## amorphous mixed oxide of indium, gallium and zinc in the atomic proportions 1:4:1, In atom (with a share of the trapped electrons; neighbours O at 2.21, 2.22, 2.24 and 2.29 Å; nearest metal Ga at 2.71 Å; 1.19 Å from the defect) at an O vacancy (charge 0; the missing O was bonded to 1 In and 2 Ga; nearest metals In at 1.2 Å, Ga at 1.6 Å, Ga at 3.2 Å, Ga at 3.3 Å and Ga at 3.4 Å)
LAK on r2SCAN geometries results
remark: such values missed their lab check, which had only other elements; a learned potential made the glass; includes a lasting rearrangement of the glass; the sign means little, as η is near 1
quadrupole coupling C_Q of ¹¹⁵In: -305 MHz
field-gradient asymmetry η: 0.85

## amorphous mixed oxide of indium, gallium and zinc in the atomic proportions 10:1:1, In atom (bonded to 5 O at 2.08 to 2.17 Å), sample 7, generated by quenching, no defect introduced
r2SCAN with semicore states results
remark: such values missed their lab check, which had only other elements; a learned potential made the glass
quadrupole coupling C_Q of ¹¹⁵In: 176 MHz